Calculated properties

RPBE ΔSCF on r2SCAN+rVV10 geometries gives a surface Al atom (bonded to 6 Al, and to N of the adsorbate; 0.6 Å above the adsorbate-free surface's top heavy atom; one of 2 alike) beside intact adsorbed Sn(NMe2)4 on Al(111) (clean surface) (adsorbed at an areal density of 0.91/nm²) (remark: its lab check passed, but had no case like this; partly dissociated, with a bond stretched by over 18%; at best metastable, as a reacted form is lower) a core-level Al 2p3/2 binding energy (from the Fermi level, calibrated to one measured line) of 72.83 eV and a core-level Al 2p3/2 binding-energy shift (relative to the substrate's own line) of 0.18 eV.
PBEsol ΔSCF on r2SCAN+rVV10 geometries predicts that a surface Al atom (bonded to 3 N, and to Cl of the adsorbate; 1.7 Å below the adsorbate-free surface's top heavy atom) beside intact adsorbed HCl on partially F-terminated AlN(0001) (three F to every four top Al atoms) (adsorbed at an areal density of 1.00/nm²) (remark: its lab check passed, but had no case like this; the slab has an unscreened polarization field; the slab's own field lowers the top's lines by roughly 0.55 eV against the substrate's; its calibration, in a metal, may not carry over; at best metastable, as a reacted form is lower; a bond of the surface opens) has a core-level Al 2p3/2 binding energy (from the vacuum level of the adsorbate-free surface, calibrated to one measured line) of 80.28 eV.
PBEsol ΔSCF on r2SCAN+rVV10 geometries gives a surface Al atom (bonded to 5 O, and to Cl of the adsorbate; 1.7 Å below the adsorbate-free surface's top heavy atom; one of 2 alike) beside intact adsorbed HfCl4 on hydroxylated α-Al2O3(1-102), with 4.1 terminal OH and 4.1 bridging OH per nm² (coverage 0.82 per nm²) (remark: its lab check passed, but had no case like this; its calibration, in a metal, may not carry over; a bond of the surface opens) a core-level Al 2p3/2 binding energy (from the vacuum level of the adsorbate-free surface, calibrated to one measured line) of 78.73 eV.